Simulation summary

| compound | space group | case | functional | remark | result |
|---|---|---|---|---|---|
| Hf_Ni in a-Ni55W45 | - | arithmetic mean over sites | PBEsol on r2SCAN geometries | not checked against measurements; a learned potential made the glass; some hops differ from the host atom's; only 2 sites gave a value; sites were chosen for an easy hop of the host's atom | binding energy to a neighbouring Ni vacancy (positive if they attract) 0.24 eV |
| pristine rutile GeO2(110) after substitution of 2 Br for each of 3.7 O/nm² | - | 1.07 nm² slab cell | rev-vdW-DF2//r2SCAN+rVV10 | a rebuilt layer, which a real surface needn't reach; sensitive to the slab's thickness; this coverage is unstable against its neighbours, or a lower structure was missed | shift of the vacuum level from the unmodified surface (against the potential deep in the slab) -0.07 eV |
| SiH3 on Si-terminated C54 TiSi2(111) with preadsorbed C6H6 (1.7 nm⁻²) | - | slab cell with a surface area of 1.82 nm² | rev-vdW-DF2 | this method missed its lab check on clean surfaces; the clean surface's cell may differ in width | change in adsorption energy from the clean surface (positive if weaker) -0.06 eV |
| reaction Ru(CH2CHCHCH2)(PhEt)* → Ru(CH2CHCHCH2)* + PhEt* on Ru(0001) precovered with 7.5 NH per nm² | - | 1.59 nm² cell, PhEt: ethylbenzene | optB88-vdW//rev-vdW-DF2 | the same calculation in rev-vdW-DF2 missed its lab check on clean surfaces' barriers; an adsorbate's ring lies on the surface, and has nearly left its metal; the layer has a lower arrangement that the search missed; the saddle has no imaginary mode on a rigid slab | activation barrier from the adsorbed reactant 0.02 eV |
| Si0.5Ge0.5(100)-(2×1), with one H on each dimer atom, then modified (added HCl: 2.4 per nm²) | - | recoil ejection of Cl from the surface, kick along the outward normal to the Cl atom, which has 1 Cl-Si bond to the surface and is outermost, 1.22 nm² cell at 0 K | PBEsol on r2SCAN geometries | not checked against measurements | frozen-atom removal energy (to take neutral Cl far away with every atom frozen) 4.69 eV |
| HfO2 | Pca21 | N on O's site next to Sr on Hf's site, charge 0, spin 1/2, on the O site with 3 Hf at a mean 2.10 Å, about C1 symmetry, nucleus: O with 1 N at 1.38 Å and 4 Hf at 2.25 to 2.66 Å, 1.38 Å from the atom with the most spin | DFT-HSE06 | the electron may be partly the host's own | principal ¹⁷O hyperfine value (smallest in size) 10.3 MHz; principal ¹⁷O hyperfine value (middle in size) 14.0 MHz; principal ¹⁷O hyperfine value (largest in size) -67.7 MHz; core-polarization part of the isotropic ¹⁷O hyperfine coupling 20.1 MHz |
| penetration of atomic phosphorus into the silicon-terminated (112) surface of tetragonal-phase MoSi2 | - | 1.2 P atoms per nm², from the lowest-energy adsorption site to the lowest-energy subsurface site at depth ≤ 2.15 Å | rev-vdW-DF2 | not checked against measurements; the saddle leads to a state with a displaced host atom | overall barrier (without zero-point energy) 4.35 eV; zero-point correction to the barrier -0.01 eV |
| amorphous In-Ga oxide (In:Ga = 2:1) | - | O atom (bonded to 3 In and 1 Ga; 3.25 Å from the defect) at an O vacancy holding one H (charge -1; as H on metal; the missing O was bonded to 1 In and 2 Ga; nearest metals Ga at 1.8 Å, Ga at 2.0 Å, In at 2.4 Å, Ga at 2.8 Å and In at 3.1 Å) | HSE06 on r2SCAN geometries | such values missed their lab check; a learned potential made the glass; it may ionize in a larger cell; metals trap two of the electrons, and in HSE06 such forms are almost never as stable as charge +1; the sign means little, as η is near 1 | quadrupole coupling C_Q of ¹⁷O 1.66 MHz |
| gas-phase ion-pair formation e⁻ + SeMe(NHtBu) → Se(NHtBu)⁺ + CH3⁻ + e⁻ | - | - | CCSD(T)//ωB97X-D3(BJ) | not checked against measurements | thermochemical threshold energy at 0 K 9.88 eV |
| AlN(10-10), with one F on each top Al and one H on each top N | - | recoil ejection of F from the surface, kick along the outward normal to the F atom, which has 1 F-Al bond to the surface and is outermost, 0.93 nm² cell at 0 K | r2SCAN+rVV10 on r2SCAN geometries | not checked against measurements | frozen-atom removal energy (to take neutral F far away with every atom frozen) 7.21 eV |
| amorphous gallium zinc oxide with an atomic Ga:Zn ratio of 1:5 | - | O atom (bonded to 4 Zn; 3.84 Å from the defect) at interstitial H (charge +1; as a hydroxyl; nearest metals Zn at 2.4 Å, Zn at 2.4 Å, Zn at 2.5 Å, Zn at 2.5 Å and Zn at 2.7 Å) | DFT-r2SCAN | not checked against measurements; a learned potential made the glass; without the cell's charged background, about 0.2 eV higher per unit of positive charge; with the core hole its sign may differ | initial-state O 1s binding-energy shift (relative to its element's mean in the defect-free film) -0.13 eV; initial-state O 1s binding-energy shift (relative to the same atom without the defect) 0.03 eV |
| C (carbon) | Fd-3m | substitutional Au atom, q = -1, S = 1, approx. C3v | PBEsol on HSE06 geometries | - | net spin on all the Au atoms 0.46 electrons; net spin on all the C atoms 1.55 electrons |
| amorphous In-Ga oxide (In:Ga = 1:1) | - | In atom (bonded to 5 O at 2.01 to 2.17 Å), defect-free, quenched sample 7 | HSE06 on r2SCAN geometries | such values missed their lab check, which had only other elements; a learned potential made the glass | quadrupole coupling C_Q of ¹¹⁵In -178 MHz |
| amorphous InGaZnO4 with 6.9 OH/nm² | - | band of the skeletal bend at Si bonded to two C, N and O (mixed with the skeletal bend at N bonded to two C and Si; In-O stretch of OH bonded to Ga and In; one mode per cell) at the reacting site before the step O-H* + O-SiMe2(NMe2)* → (O)2SiMe2* + HNMe2 (earlier: SiMe2(NMe2)2 binds at O-H and loses NMe2 as HNMe2), 1.2 nm² per periodic cell | rev-vdW-DF2 | such values missed their lab check in r2SCAN+rVV10; one small patch, and a learned potential made the glass; less sure, as it couples to atoms that were held | harmonic wavenumber 352 cm-1 |
| beta-Si3N4 | P63/m | vacancy of N next to interstitial H, on the N site with 3 Si neighbours at a mean 1.74 Å, net spin 1 μB at charge -1 and 0 μB at charge -2, in a metastable form at charge -1 | DFT-r2SCAN | one charge is never the lowest (negative U); such values missed their lab check | emission width at 0 K (electron capture at charge -1) 0.60 eV; emission width at 0 K (hole capture at charge -2) 0.58 eV |
| Si (silicon) | - | Cl interstitial adjacent to a substitutional Se atom, charge 0, spin 1/2, about Cs symmetry, nucleus: Si with 4 Si at 2.35 to 2.37 Å, 5.82 Å from the atom with the most spin, mean of 2 alike | DFT-HSE06 | probably depends on the cell's size; sensitive to the k-mesh; the isotropic part lacks core polarization | isotropic ²⁹Si hyperfine coupling a -20.7 MHz; axial ²⁹Si hyperfine coupling b (A∥ = a + 2b) -0.36 MHz |
| GaAs (gallium arsenide) | - | Pt interstitial, in the lowest-lying minimum on its diffusion path | DFT-r2SCAN | this method missed its lab check | lowest principal value of the elastic dipole (positive if it expands the crystal) (charge 0) 7.8 eV; middle principal value of the elastic dipole (positive if it expands the crystal) (charge 0) 7.8 eV; highest principal value of the elastic dipole (positive if it expands the crystal) (charge 0) 8.1 eV |
| decomposition of SiH2Cl2* to SiH2Cl* + Cl* over Co/Si-terminated CoSi(100) in the presence of coadsorbed CH2CHCH2 (3.4 nm⁻²) | - | slab cell with a surface area of 1.17 nm² | r2SCAN+rVV10//rev-vdW-DF2 | the same calculation in rev-vdW-DF2 missed its lab check on clean surfaces' barriers; the layer rearranges into a higher form than its reference, and a lower one may exist; an adsorbed state may be short-lived; it may split as it lands; the saddle has no imaginary mode on a rigid slab; the slab's lower magnetic state isn't used | activation barrier from the adsorbed reactant 0.49 eV |
| hydrogen interstitial (H_i) in a-In-Ga-Zn-O with In:Ga:Zn = 10:1:1 | - | N = 177 atoms, sample 7 | HSE06 + transition-state theory with r2SCAN prefactors | a learned potential made the glass; the activation energy is too high, to judge by measurements | log10 of the defect's diffusivity in cm²/s (charge +1, at 100 °C) -16.9; log10 of the defect's diffusivity in cm²/s (charge +1, at 200 °C) -13.5; log10 of the defect's diffusivity in cm²/s (charge +1, at 300 °C) -11.3; log10 of the defect's diffusivity in cm²/s (charge +1, at 400 °C) -9.7 |
| hexagonal La2O3 | P-3m1 | Hf on La's site next to interstitial O, charge -1, C3 but nearly C3v symmetry, local vibrational mode: the highest of 4, an asymmetric Hf-O-O stretch | PBEsol at r2SCAN's lattice | its lab check passed, but had no case like this; the structure may be metastable in r2SCAN | harmonic wavenumber 723 cm-1 |
| short-circuited TiN(111)/Hf0.5Zr0.5O2(001)/TiN(111) capacitor with a polar Pca2_1 film and Ti-terminated electrodes | - | 8 cation planes thick, ordered alloy, rock-salt TiN strained to fit the film, abrupt single-domain model, polarization counted from cubic fluorite, polarized from bottom to top, with one added H atom between cation planes 2 and 3 from the bottom, one per 79 Å², neutral cell | r2SCAN+rVV10 | not checked against measurements; the defect may be spread over several sites; the film became distorted at an interface | formation energy of the added H (relative to H2 at 0 K, uncorrected) 0.82 eV; number of electrons that the defect gives the bottom electrode's own atoms (Bader) -0.95; number of electrons that the defect gives the top electrode's own atoms (Bader) 0.01; Bader charge of the added H -0.61 e |
| bare GaN(0001)-2×2 surface with Ga adatoms | - | reaction B(C2H5)3(g) → B(C2H5)2* + C2H5* (dissociative adsorption; B(C2H5)2 goes to the Ga adatom and C2H5 to the Ga rest atom) at an adatom and the nearest rest atom (bare Ga and bare Ga), in-plane supercell area 1.05 nm² | RPBE//r2SCAN+rVV10 | not checked against measurements | adsorption energy before reaction (negative if bound) 0.82 eV; reaction energy (from the separated reactants to the product) 1.15 eV |
| gas-phase ion-pair formation e⁻ + SeMe(tBu) → Se(tBu)⁻ + CH3⁺ + e⁻ | - | - | CCSD(T)//ωB97X-D3(BJ) | not checked against measurements | thermochemical threshold energy at 0 K 10.52 eV |
| β-ZrF4(100) with one added ZrF4 unit | - | reaction Zr(OCH3)2* + F* + CH3OH(g) → Zr(OCH3)3* + HF(g) at the added Zr atom (originally bonded to 6 F), 1.54 nm² cell | RPBE//r2SCAN+rVV10 | not checked against measurements | reaction energy of the ligand's uptake 0.11 eV |
| zinc-blende GaSb | F-43m | vacancy of Ga, net spin 2 μB at charge -1 and 1 μB at charge -2 | HISS | the spin is unsure; this method missed its lab check | transition level above valence band (-1/-2) 0.39 eV; transition level below conduction band (-1/-2) 0.69 eV |
| H_i near the interface of nitrided SiO2 with polar-face 4H-SiC | - | d = 0.2 Å into a-SiO2 from interface #2, 4H-SiC(000-1) (C face)/SiO2 (nitrided), CN = 1 (to N) for q = +1, CN = 1 (to C) for q = -1 | TASK | one site in one model; shallow levels aren't counted; includes a wider rearrangement of the stack; its rebonding leaves an atom further out short of a bond | stable charge with the Fermi level at the VBM of 4H-SiC 1 e; stable charge with the Fermi level at the CBM of 4H-SiC -1 e |
| NH3-aided aqueous reaction of water with the SiGe model cluster SiH3-GeH3 that breaks the Si–Ge bond | - | explicit solvation by 3 further H2O, 1 mol dm⁻³ etchant, associative mechanism as an alternative to the lowest route found | r2SCAN-D4/SMD//B3LYP-D4 | this method missed its lab check; ωB97M-V's barriers for Ge and SiGe are far above those from measured etch rates | Gibbs energy barrier at 25 °C (largest rise from the reactants or any minimum reached first) 70.4 kJ/mol |
| an O vacancy near the interface of SiO2 on Ge(001) | - | 5.3 Å into the amorphous SiO2 from interface 2, at a site bonded to 2 Si | DFT-HSE06 | one site in one model; this method missed its lab check | effective correlation energy U (charge +1) -2.31 eV |
| amorphous indium gallium oxide with an atomic In:Ga ratio of 1:5 | - | O atom (neighbours Ga at 1.92 Å (which has 3 O), In at 2.13 Å (6 O); H at 0.982 Å; 0.98 Å from the defect) at an O vacancy with one H 3.1 Å away (charge 0; as a hydroxyl; the missing O was bonded to 1 In and 2 Ga; the metals nearest to the vacant site are Ga at 1.5 Å, Ga at 1.5 Å, Ga at 3.0 Å, In at 3.0 Å and In at 3.4 Å) | DFT-r2SCAN | not checked against measurements; a learned potential made the glass; this form is never the stable one in HSE06 | isotropic ¹⁷O hyperfine coupling -51.0 MHz; principal ¹⁷O hyperfine value (smallest in size) -37.6 MHz; principal ¹⁷O hyperfine value (middle in size) -37.7 MHz; principal ¹⁷O hyperfine value (largest in size) -77.5 MHz |
| amorphous indium zinc oxide with an atomic In:Zn ratio of 1:2 | - | O atom (bonded to 1 In and 3 Zn; 3.52 Å from the defect) at an O vacancy holding one H (charge -1; as H on metal; the missing O was bonded to 2 In and 2 Zn; nearest metals Zn at 1.9 Å, In at 2.1 Å, Zn at 2.4 Å, In at 2.5 Å and Zn at 2.9 Å) | DFT-r2SCAN | such values missed their lab check; a learned potential made the glass; it may ionize in a larger cell; metals trap two of the electrons, and in HSE06 such forms are almost never as stable as charge +1; includes a lasting rearrangement of the glass | quadrupole coupling C_Q of ¹⁷O -1.74 MHz; field-gradient asymmetry η 0.71 |
| gaseous Ni(CO)3(PF3) | - | name: tricarbonyl(trifluorophosphine)nickel | binary-encounter-Bethe (BEB) theory on G0W0 levels//ωB97X-D3(BJ) | not checked against measurements | total electron-impact ionization cross section at 10 eV 0.206 Å²; total electron-impact ionization cross section at 12 eV 0.669 Å²; total electron-impact ionization cross section at 15 eV 1.37 Å²; total electron-impact ionization cross section at 20 eV 3.79 Å²; total electron-impact ionization cross section at 30 eV 9.25 Å²; total electron-impact ionization cross section at 50 eV 15.0 Å² |
| the reaction SiH2F2* → SiH2F* + F* on Si-terminated Mo5Si3(110) | - | - | RPBE//rev-vdW-DF2 | it probably has a faster way to split | activation barrier from the adsorbed reactant 1.50 eV; energy of the transition state relative to the gas-phase reactant 0.94 eV |